trigonal Nb2WSi3C6 (No. 156), neutral vacant C site (site 5 of 6), supercell size: 48 atoms by HSE06 hybrid DFT => density of states within about 0.4 eV of the Fermi level 0.225 states/eV per atom
monoclinic intermetallic Y2GaSn2 (No. 12) by HSEsol => density of states within about 0.4 eV of the Fermi level 0.410 states/eV per atom
trigonal Ga2Al4N3As3 (No. 156) by r²SCAN+SOC => density of states within about 0.4 eV of the Fermi level 0.063 states/eV per atom
monoclinic intermetallic Hf5AlSn2 (No. 15) by WC => density of states within about 0.4 eV of the Fermi level 0.853 states/eV per atom
HfTiSe3Te (P21/m), Bi substituting for Ti, 1 in 4 by r²SCAN+rVV10 (remark: doubtful: the average over energy may be far from the value at the Fermi level itself, and can even change the other way) => density of states within about 0.4 eV of the Fermi level 0.276 states/eV per atom
hexagonal zirconium niobium nitride ZrNb5N6 (No. 187) by HSE06 hybrid DFT => density of states within about 0.4 eV of the Fermi level 0.175 states/eV per atom
YRhGe (Pnma), neutral Ge-on-Rh antisite, 24-atom cell by DFT (PBEsol) => density of states within about 0.4 eV of the Fermi level 0.565 states/eV per atom
TiIrGe (P-62c) by rev-vdW-DF2 => density of states within about 0.4 eV of the Fermi level 0.454 states/eV per atom